Simulation summary

According to r2SCAN, Ru-site Cu in amorphous Ru₈₀P₂₀ (sample mean, one value per site) (remark: a learned potential made the glass) has a q_Bader(Cu) of 0.12 e, a QTAIM atomic volume of Cu of 11.0 Å³, a Cu magnetic moment of 0.0 μB and a dNN of Cu of 2.34 Å.

At the PBEsol level, Sr-site-substituted SrTiO₃ in the perovskite structure (1 Ba per 4 f.u.) ((110) film at 0% biaxial strain, space group Pm, pseudocubic axes a ≤ b, single domain at 0 K and fixed strain) (remark: the same calculation in r2SCAN+rVV10 missed its lab check; for one orientation of the dopants; seems to include a switch that may be irreversible; the cell is polar, so this may be a frozen ferroelectric's response; r2SCAN+rVV10 missed a lab check of how strain shifts anatase's soft mode; omits the quantum motion that keeps real SrTiO3 non-polar) shows an induced out-of-plane polarisation at a field of 1 MV/cm, in the softer sense of 50.89 μC cm⁻² and an out-of-plane Wst at 1 MV/cm (softer field polarity) of 3.18 J/cm³.

At the rev-vdW-DF2 on r2SCAN+rVV10 geometries level, one H2O molecule in a-Al₃O₃N (energetically preferred site in one glass model, centered 2.27 Å from the nearest atom of the unperturbed network, closest approach H–O at 1.58 Å) (remark: not checked against measurements; a learned potential made the glass; for the intact gas, which may also react with the glass) shows a ΔE_sol (free gas → dissolved state, negative if exothermic) of -0.52 eV.

At the rev-vdW-DF2 level, the bond-breaking step MoOCl₄* → MoOCl₃* + Cl* on chlorine-precovered molybdenum (110), 8.0 Cl nm⁻² (1.12 nm² surface supercell) (remark: this method missed its lab check on clean surfaces' barriers; the layer rearranges into a higher form than its reference, and a lower one may exist; only an estimate, as no saddle converged; it binds differently on the clean surface; the clean surface's value is doubtful) shows a TS energy shift, covered minus clean surface, gas-referenced of 4.99 eV.

At the HSE06 level, the Al interstitial (Alᵢ) in 2H-tungsten(IV) selenide (remark: a lower state may be missing; a further charge may be stable; this method missed its lab check) shows a minimum stable charge q_min of 0.00 e.

According to optB88-vdW//r2SCAN+rVV10, the reaction [C6H17N2Si]* + Ru(dmpd)2 → dmpd* + [C6H17N2Si]Ru(dmpd)* (Ru(dmpd)2 = bis(2,4-dimethylpentadienyl)ruthenium) at a full inhibitor layer of bis(dimethylamino)dimethylsilane (bound by SiMe2(NMe2)2 → SiC6H17N2* + ½ H2; 1.9 per nm²) on bare Ru(0001) (1.57 nm² cell) (remark: not checked against measurements; from a constrained structure, not a true saddle) has an ETS − E(separated reactants) of 2.83 eV and an activation barrier from the adsorbed state of 3.77 eV.

At the PBE0-D3(BJ)//ωB97X-D3(BJ) level, gas-phase negative ion formation via e⁻ + ZrF₂Cl → ZrFCl⁻ + F (remark: not checked against measurements; a ground state's spin is unsure) shows a thermodynamic threshold energy at 0 K of 5.65 eV.

At the r2SCAN level, a Si dopant on an O site (Si_O) in cuprite red copper oxide shows a Si–Cu nearest-neighbour bond length for charge +2 of 2.14 Å, a distance of the Si atom from the lattice site, charge +2 of 0.99 Å, a Si–Cu nearest-neighbour bond length for charge +1 of 2.19 Å, a distance of the Si atom from the lattice site, charge +1 of 1.12 Å, a Si–O nearest-neighbour bond length for charge 0 of 1.60 Å and a distance of the Si atom from the lattice site, charge 0 of 0.60 Å.

According to transition-state theory on PBE0-D3(BJ), the gas-phase reaction S(OiPr)2 → S(OH)(OiPr) + propene (remark: not checked against measurements) has a log10 k∞ (s⁻¹) at 200 °C of -9.3, a log10 k∞ (s⁻¹) at 300 °C of -5.2 and a log10 k∞ (s⁻¹) at 400 °C of -2.3.

At the PBE0-D3(BJ)//ωB97X-D3(BJ) level, the Br⁻ + CrOBr⁺ ion-pair channel of gas-phase CrOBr₂ under electron impact (remark: not checked against measurements; a ground state's spin is unsure) shows a thermodynamic threshold energy at 0 K of 8.87 eV.

According to r2SCAN, Heusler LuNi2Sn in Fm-3m (r2SCAN structure) has an average carrier speed at the Fermi level of 4.29 ×10⁵ m/s.

According to r2SCAN, amorphous GeSe₂ with one added Co atom (net charge +1, mean of the cells) (remark: not checked against measurements; a learned potential made the glass; the guest binds to a flaw of the glass in some cells) has a migration barrier over 10 Å from the lowest-energy site of 1.12 eV.

At the RPBE//rev-vdW-DF2 level, Al(N(CH₃)₂)Cl* → AlCl* + N(CH₃)₂* on the Al-terminated Al₃Ti(110) surface shows an activation energy from the adsorbed reactant of 0.91 eV.

According to CCSD(T)//ωB97X-D3(BJ), the reaction PH₂(NCO)(g) + e⁻ → PH(NCO)⁺(g) + H(g) + 2e⁻ (remark: not checked against measurements) has a thermodynamic threshold energy at 0 K of 11.75 eV.

According to RPBE//rev-vdW-DF2, the reaction CCHCHCHCC* → CCHCHCHC* + C* on Rh(111) (remark: not checked against measurements) has an energy of reaction with all species adsorbed separately of -0.06 eV.

According to PBEsol, the P interstitial (Pᵢ) in moly disilicide in I4/mmm (remark: not checked against measurements; may not be converged with the cell's size) has a formation energy relative to the most stable P site in the extreme Mo-rich limit, where a native defect has zero formation energy of 6.93 eV, a formation energy relative to the most stable P site in the extreme Si-rich limit, where a native defect has zero formation energy of 4.06 eV and a relative formation energy of P (most stable site = 0) at chemical potentials midway between the two limits of 5.49 eV.

According to PBE0-D3(BJ)//ωB97X-D3(BJ), gaseous VS2⁻ (triplet, anion of: vanadium disulfide) (remark: the singlet is spin-contaminated, so the true gap is probably about twice this) has an E(singlet) − E(triplet) of 0.49 eV.

At the HSE06-D3//r2SCAN+rVV10 level, acetylacetone (enol) adsorbed on dried amorphous SiO2, with strained, exposed Si and 1.4 free OH per nm² (coverage 0.69 per nm², intact) (remark: the same calculation in r2SCAN+rVV10 missed its lab check; one small patch, and a learned potential made the glass; the surface is metastable, as it has a lower form; at best metastable, as a reacted form is lower in r2SCAN+rVV10) shows an E_slab+ads − E_slab − E_ads,free of -1.75 eV.

According to r2SCAN+rVV10, HNO₃ adsorbed on hydroxylated α-Al₂O₃(0001) with 15.3 × 10¹⁴ bridging OH per cm² (molecular adsorption, coverage 0.73 nm⁻²) has a net QTAIM charge of the adsorbate of -0.11 e and a change in vacuum level on adsorption of 0.96 eV.

According to HSE06 on r2SCAN+rVV10 geometries, a free-standing (100) film of 3 cation layers cut from body-centred tetragonal (P42/mnm) AlN (indices based on a 5.3 × 5.3 × 3.1 Å unit cell, bare surfaces) (remark: not checked against measurements) has a specific surface energy (mean of both faces) of 1.6 J m-2, an energy relative to bulk wurtzite (P63mc) of 616.2 meV per cation, an energy of the crystal that it was cut from relative to the bulk wurtzite (P63mc) phase of 66.8 meV per cation and an absolute difference in E_vac between the top and bottom surfaces of 0.00 eV.

At the PBEsol level, KCu₂Se₂ in I4/mmm (r2SCAN-relaxed structure) shows an average carrier speed at the Fermi level of 3.49 ×10⁵ m/s.

According to PBE0-D3(BJ)//ωB97X-D3(BJ), the post-abstraction complex for VOCl₃ + H → VOCl₂ + HCl (gas phase) (in the doublet electronic state) (remark: not checked against measurements) has a relative enthalpy at 298 K (vs. separated reactants) of -171.8 kJ mol⁻¹.

At the RPBE level, cobalt at the coincidence interface joining Ru(0001) to β-Si₃N₄(0001) (1 solute per 1.58 nm², 25:3 surface unit cell match, twist angle 30°, Si₃N₄ strain 2.6% and 2.6%) (remark: the same calculation in r2SCAN missed its lab check; an idealized interface, with no sites tried inside the Si3N4) shows a Rice-Wang change in cleavage work per impurity atom (negative when embrittling), impurity left on the Ru side of the cleaved interface of 0.36 eV.

According to r2SCAN+rVV10//rev-vdW-DF2, N₂ on the mixed aluminum/scandium-terminated Al₃Sc (111) surface (remark: the same calculation in rev-vdW-DF2 missed its lab check) has a chemisorption or physisorption energy (negative if bound) of -0.94 eV and a formation energy referenced to gas-phase NH₃ and H₂ of 1.05 eV.

According to HSE06//r2SCAN+rVV10, Si0.5Ge0.5(100), with OH on each dimer's Si and H on its Ge, on alternate sides of the row, after replacing 0.8 OH per nm² by Cl (surface unit cell of 1.23 nm²) (remark: one random arrangement of the alloy; r2SCAN+rVV10 missed its lab check on level shifts) has a vacuum level shift relative to the unmodified surface, referenced to the electrostatic potential deep in the slab of 0.54 eV.

At the HSE06 on r2SCAN geometries level, an O atom (bonded to 2 In and 2 Zn; 2.66 Å from the defect) at interstitial H (charge -1; as H on metal; nearest metals Zn at 1.6 Å, In at 2.3 Å, In at 2.5 Å, Zn at 2.8 Å and In at 3.1 Å) in amorphous In-Zn-O with In:Zn = 1:2 (remark: such values missed their lab check; a learned potential made the glass; the structure isn't a minimum in HSE06; usually not the lowest form at this charge; includes a lasting rearrangement of the glass) shows an oxygen-17 quadrupolar coupling C_Q of 6.04 MHz.

According to HSE06 at r2SCAN's lattice, Si on Ga's site in beta-Ga2O3 in C2/m (charge +1, at a 4-fold site of Ga, Cs symmetry) has a mean Si–O distance (defect Si to 4 O neighbours) of 1.649 Å.

According to HSE06, a Mg dopant on a Ga site (Mg_Ga) in gallium mononitride (charge 0, spin 1/2, about C1 symmetry, nucleus: Mg with 4 N at 2.03 to 2.05 Å, part of the defect, 2.05 Å from the atom with the most spin) (remark: may not be the lowest state of this charge; the cell is far too small for this state) has a CQ(²⁵Mg) of -1.28 MHz, a ηQ of 0.23, an atomic spin population (Voronoi partitioning) of 0.000 electrons, a l = 0 projected spin population in the atom's PAW sphere of -0.001 electrons and a Nd↑ − Nd↓ in the atom's PAW sphere of 0.001 electrons.

According to ωB97X-D3(BJ), gaseous CoI2⁻ (triplet, anion of: cobalt diiodide) has a harmonic vibrational frequency of mode 1 of 4 (ascending order) of 65 cm-1, a harmonic vibrational frequency of mode 2 of 4 (ascending order) of 68 cm-1, a harmonic vibrational frequency of mode 3 of 4 (ascending order) of 134 cm-1 and a harmonic vibrational frequency of mode 4 of 4 (ascending order) of 293 cm-1.

According to HSE06, a B dopant on an O site (B_O) in wurtzite beryllium monoxide in P6₃mc (remark: this charge state isn't settled) has a B–Be nearest-neighbour bond length for charge 0 of 1.85 Å, a distance of the B atom from the lattice site, charge 0 of 0.01 Å, a B–Be nearest-neighbour bond length for charge -1 of 1.78 Å, a distance of the B atom from the lattice site, charge -1 of 0.02 Å, a B–Be nearest-neighbour bond length for charge -2 of 1.73 Å and a distance of the B atom from the lattice site, charge -2 of 0.07 Å.

At the ωB97M-V//ωB97X-D3(BJ) level, the gas-phase dissociative electron attachment e⁻ + TiOCl2 → TiCl2 + O⁻ (remark: not checked against measurements; unsure, as CCSD(T) disagrees) shows a thermodynamic threshold energy at 0 K of 4.80 eV.

At the binary-encounter-Bethe (BEB) theory on Hartree-Fock orbitals with an ωB97M-V threshold level, gaseous CH3CF=CH2 (name: 2-fluoropropene) (remark: not checked against measurements) shows a Maxwellian EII rate coefficient at kT_e = 2 eV of 1.4e-16 m³/s, a Maxwellian EII rate coefficient at kT_e = 3 eV of 1.1e-15 m³/s, a Maxwellian EII rate coefficient at kT_e = 5 eV of 7.8e-15 m³/s and a Maxwellian EII rate coefficient at kT_e = 10 eV of 4.5e-14 m³/s.